With an optimally tuned hybrid (PBE-based), we obtain for tetragonal SrMoO4 a tuned share of exact exchange at short range of 22.9 % and a spread of the Wannier function that it's tuned on of 1.11 Å². Calculations on interstitial F in CoAl4 (Cmmm) with r2SCAN yield a volume that one added F atom takes up of 9.5 Å³ and a change of the cell's net moment with one F atom added of 0.00 μB. With r2SCAN, we obtain for the (10-2) surface of K3Nd(PO4)2 (P21/m) a surface energy of 0.53 J/m2. Calculations on monoclinic Li5AlSi2O8 (C2) with r2SCAN+rVV10 yield a bulk modulus of 85 GPa. Calculations on Pr7Ni8AlBi8 (F-43m) with r2SCAN (remark: 4f moments left out) yield a net magnetic moment of 0.00 μB/atom. Calculations on Ni6InTe2 (I4mm) with LDA yield a bulk modulus of 141 GPa. Calculations on a (0001)-oriented surface of trigonal LiYCu2Sb2 (P-3m1) with r2SCAN yield an adsorption energy of O by r2SCAN of -0.154 eV. With r2SCAN+U, we obtain for Mn(BF4)F (Pnma) a net magnetic moment of 0.00 μB/atom. With r2SCANh, we obtain for monoclinic In8TiSi7O28 (Cm) a net magnetic moment of 0.00 μB/atom. With r2SCAN+rVV10, we obtain for CsGaSe2-mC16 (C2/c) a theoretical band gap of 2.91 eV. With r2SCAN, we obtain for cubic NaBaIrH6 (F-43m) a density of 5.04 g/cm³, an energy above competing phases of -28 meV/atom and a cohesive energy of 3.32 eV/atom. Calculations on a (010)-oriented surface of orthorhombic Rb2LiPO4 (Cmc2_1) with r2SCAN yield a surface energy of 0.21 J/m2. With r2SCAN, we obtain for hexagonal YZnGa (P6_3/mmc) a net magnetic moment of 0.00 μB/atom. With r2SCAN, we obtain for EuAg4Ga (P-6m2) a mean surface energy of the equilibrium shape of 0.892 J/m², a share of the equilibrium shape on its main form of face of 33 %, a flatness of the equilibrium shape of 1, an elongation of the equilibrium shape of 1.06, a sphericity of the equilibrium shape of 0.97 and a formation energy of a 5 nm particle of -0.063 eV per atom. With HSE06, we obtain for orthorhombic CaTeO4 (Pbcn) a theoretical least direct gap of 4.35 eV. With HSE06, we obtain for monoclinic AgAlSeS (Cc) a formation energy of -0.83 eV/atom. Calculations on a (201)-oriented surface of orthorhombic MgTi3N4 (Cmmm) with r2SCAN yield a work function of 2.78 eV. Calculations on cubic CdO (Pm-3m) with r2SCAN yield a density of 8.84 g/cm³, an energy above competing phases of 424 meV/atom, a cohesive energy of 2.77 eV/atom and a states at Fermi level of 0.06 per eV per atom. As measured, CdO (cubic, Fm-3m) has a density of 8150 kg/m³ (298 K). As measured, CdO (rock salt, Fm-3m) has a cohesive energy of 147.5 kcal/mol. With r2SCAN, we obtain for antiperovskite Ca3BiN (Pm-3m) a formation energy of -1.22 eV/atom. With r2SCAN+rVV10, we obtain for In5P3Te3 (Cm) a bulk modulus of 46 GPa. With RPBE, we obtain for a (0001)-oriented surface of hexagonal ScMn6Ge6 (P6/mmm) an adsorption energy of H by RPBE of -0.71 eV, an adsorption energy of N by RPBE of -0.68 eV and an adsorption energy of H less that of N by RPBE of -0.034 eV. With r2SCAN, we obtain for rhombohedral MgZr3Ni8 (R3m) a theoretical band gap of 0.00 eV. With r2SCAN+rVV10, we obtain for triclinic PtB26N27 (P1) a net magnetic moment of 0.00 μB/atom. Calculations on a (210)-oriented surface of orthorhombic Pd4GeSi (Pnma) with r2SCAN yield a surface energy of 1.39 J/m2.